Calculated properties

When a free-standing (010) film of 6 cation layers cut from polar orthorhombic (Pca21) HfO2 (polar axis c, at -1.5% biaxial strain, bare) is calculated with r²SCAN+rVV10 (remark: not checked against measurements; the k-mesh can miss a band edge), the electron affinity E_vac − EC (bulk EC, avg. of both faces) is 2.99 eV.
We ran HSE06 on r²SCAN+rVV10 geometries on a slab model of the monoclinic ZrO2 (010) surface (P21/c, free-standing, 6 cation layers) (after adsorption of 2 H2O per 27 Å² on each of the two surfaces) (remark: not checked against measurements; sensitive to the arrangement of H; the k-mesh can miss a band edge) and found that its electron affinity χ referenced to the bulk CBM on the side with the higher vacuum level is 1.57 eV and its electron affinity from the bulk CBM at the surface with the lower vacuum level is 1.02 eV.
When a slab model of the monoclinic Hf0.5Zr0.5O2 (110) surface (P21/c, free-standing, 6 cation layers) (clean surfaces, Hf and Zr occupying alternate lattice planes) is calculated with r²SCAN+rVV10 (remark: not checked against measurements; the k-mesh can miss a band edge), the electron affinity E_vac − EC (bulk EC, avg. of both faces) is 1.79 eV.